Calculated properties

Calculations on NbAuAl [P-6m2] with DFT-r2SCAN yield a D(E) averaged from about 0.4 eV below to about 0.4 eV above E<sub>F</sub> of 0.575 states/eV per atom.
Calculations on MgZn<sub>3</sub>Hf<sub>4</sub>N<sub>8</sub> [C2] with DFT-HSE06 yield a theoretical E<sub>gap</sub> of 3.34 eV.
Calculations on a (010)-oriented La<sub>2</sub>NiSb surface [Pnma] (4.5 Å thick film) with SevenNet-0 (machine-learned potential) yield a surface energy of 0.64 J m-2.
Calculations on a (10-10)-oriented NiZn<sub>2</sub>Al<sub>6</sub> surface [P-62m] (17.9 Å thick film) with DFT-PBEsol yield a surface energy of 1.02 J m-2.
With DFT (LDA), we obtain for a neutral Te vacancy (site 4 of 6) in In6GaTe6Se [Cm] (42-atom cell, from the pure elements) (remark: doubtful: it includes the strain energy of another functional's geometry) a formation energy of 1.50 eV.
With DFT-r2SCAN, we obtain for Ca substituting for Na in KNaTa2O6 [Fm-3m] (1 in 4) a lattice parameter along the a axis of 7.946 angstrom, an average distance from the dopant site to its 12 nearest neighbors of 2.756 angstrom and a volumetric strain based on volume per atom of 0.376 %.
Calculations on the (110) surface of HgZn2S3 [P21] (3.8 Å film) with DFT-HSE06 yield an electron affinity (EA) of 3.30 eV.
With PET-OMat-S (machine-learned potential), we obtain for a (100)-oriented SrAg<sub>5</sub>Se<sub>4</sub> surface [Immm] (4.2 Å thick film) a surface energy of 0.22 J m-2.
Calculations on a neutral C vacancy (next to 6 Ta) in HfTa3C2As2 [P3m1] (32-atom cell) with DFT-r2SCAN yield a D(E) averaged from about 0.4 eV below to about 0.4 eV above E<sub>F</sub> of 0.305 states/eV per atom.
With PET-MAD-S 1.6 (machine-learned potential), we obtain for LaYS<sub>2</sub> [R-3m] a formation energy per atom of -2.38 eV per atom.
Calculations on Nb<sub>6</sub>MoCr [I4/mmm] with r²SCAN+rVV10 yield a D(E) averaged from about 0.4 eV below to about 0.4 eV above E<sub>F</sub> of 1.113 states/eV per atom.
Calculations on an Au-on-Si substitution (Au<sub>Si</sub>) in CrB-type zirconium monosilicide (1/12 substitution) with r²SCAN+rVV10 yield a D(E) averaged from about 0.4 eV below to about 0.4 eV above E<sub>F</sub> of 0.381 states/eV per atom.
With DFT-HSE06, we obtain for a (100)-oriented FeNi<sub>4</sub>Al surface [C2/m] (11.4 Å thick film) a D(E) averaged from about 0.2 eV below to about 0.2 eV above E<sub>F</sub> of 0.291 states/eV per atom, a spin polarization near E<sub>F</sub> of -12.15 % and a maximum local spin moment of 3.402 Bohr magnetons.
Calculations on Cs<sub>2</sub>Ca<sub>2</sub>H<sub>2</sub>ClF<sub>3</sub> [Fmmm] with DFT-r2SCAN yield a volume of 21.1 Å³ per atom.
Calculations on a neutral Si antisite on the Pt site (Si<sub>Pt</sub>) in CoPtSi [F-43m] (cell size N<sub>atoms</sub> = 24) with HSEsol yield a D(E) averaged from about 0.4 eV below to about 0.4 eV above E<sub>F</sub> of 0.227 states/eV per atom.
With DFT-HSE06, we obtain for the neutral In vacancy (V<sub>In</sub>) (site 2 of 3) in In<sub>3</sub>Ga<sub>5</sub>N<sub>8</sub> [Pm] (cell size N<sub>atoms</sub> = 32) a theoretical max. energy gap near E<sub>F</sub> of 1.016 eV, a theoretical electronic gap between occupied and empty levels of 1.016 eV, a total spin magnetic moment of the cell of 3 Bohr magnetons and a maximum local spin moment of 0.701 Bohr magnetons.
With DFT-HSE06, we obtain for the neutral As self-interstitial (As<sub>i</sub>) in Ti<sub>4</sub>As<sub>3</sub> [I-43d] (cell size N<sub>atoms</sub> = 28) a D(E) averaged from about 0.4 eV below to about 0.4 eV above E<sub>F</sub> of 0.514 states/eV per atom.
With DFT-r2SCAN, we obtain for PdNb<sub>2</sub>S<sub>6</sub> [C2/m] a D(E) averaged from about 0.2 eV below to about 0.2 eV above E<sub>F</sub> of 0.138 states/eV per atom.
Calculations on the (100) face of CoTeO<sub>3</sub> (cobalt tellurite) [Pnma] (12.0 Å thick film) with DFT-PBEsol (remark: not the ground state) yield an ionization energy of 5.34 eV.
Calculations on Cd8MgSnS2Te4Se4 [P2/m] with DFT-r2SCAN yield a formation energy per atom of -0.58 eV per atom.
With PET-OMat-S (machine-learned potential), we obtain for Cu substituting for V in V2AlC MAX phase [P63/mmc] (1 in 16) a ΔE<sub>sub</sub> of 2.62 eV.
Calculations on Pb4S2SeTe [C2/m] with PET-OMat-S (machine-learned potential) yield a modulus of rigidity (Hill average) of 21.83 GPa, a Hill-averaged Young's modulus of 56.73 GPa, a Poisson's ratio (Hill) of 0.299, a longitudinal sound velocity v<sub>l</sub> (polycrystalline) of 3.152 km/s, a v<sub>t</sub> (polycrystal) of 1.687 km/s and a Θ<sub>D</sub> (elastic) of 181.0 K.
With DFT-r2SCAN, we obtain for Li substituting for Zn in YHfZn2 [P4/mmm] (1 in 16) a D(E) averaged from about 0.4 eV below to about 0.4 eV above E<sub>F</sub> of 0.665 states/eV per atom.
Calculations on a (010)-oriented Zr<sub>6</sub>C<sub>5</sub>O surface [C2/m] (14.8 Å thick film) with DFT-PBEsol yield a surface energy of 3.96 J m-2.
With DFT (LDA), we obtain for a (11-20)-oriented CaMgCu<sub>2</sub>P<sub>2</sub> surface [P-3m1] (3.9 Å thick film) an electron affinity (EA) of 4.04 eV.
With DFT-PBEsol, we obtain for the neutral Hf vacancy (V<sub>Hf</sub>) (11-fold site) in Hf<sub>2</sub>Ge [P-62m] (cell size N<sub>atoms</sub> = 27) a D(E) averaged from about 0.4 eV below to about 0.4 eV above E<sub>F</sub> of 0.683 states/eV per atom.
Calculations on a neutral As vacancy in Ti6ZnAs2 [P31m] (54-atom cell, from the pure elements) with DFT-PBEsol yield a formation energy of 4.35 eV.
With BEEF-vdW, we obtain for a Ni-on-Pt substitution (Ni<sub>Pt</sub>) in Sc<sub>3</sub>Ru<sub>2</sub>Pt [P-3m1] (1/6 substitution) a D(E) averaged from about 0.4 eV below to about 0.4 eV above E<sub>F</sub> of 0.458 states/eV per atom.
Calculations on a (110)-oriented La<sub>2</sub>O surface [P4/mmm] (10.2 Å thick film) with BEEF-vdW yield a theoretical E<sub>gap</sub> of 0.00 eV.
Calculations on a (110)-oriented Ti<sub>2</sub>MoAl surface [P4/mmm] (13.7 Å thick film) with DFT-PBEsol yield a surface energy of 2.32 J m-2.
Calculations on TiCoRhAl [I-4m2] with DFT-PBEsol yield a D(E) averaged from about 0.4 eV below to about 0.4 eV above E<sub>F</sub> of 0.658 states/eV per atom, a spin polarization near E<sub>F</sub> of 24.84 %, a modulus of rigidity (Hill average) of 71.45 GPa, a Hill-averaged Young's modulus of 191.2 GPa, a maximum local spin moment of 0.700 Bohr magnetons and a Poisson's ratio (Hill) of 0.338.
Calculations on a vanadium-on-Sn substitution in dolomite-type BaB<sub>2</sub>SnO<sub>6</sub> (1/4 substitution) with PBEsol+SOC yield a theoretical max. energy gap near E<sub>F</sub> of 1.939 eV and a theoretical electronic gap between occupied and empty levels of 0.176 eV.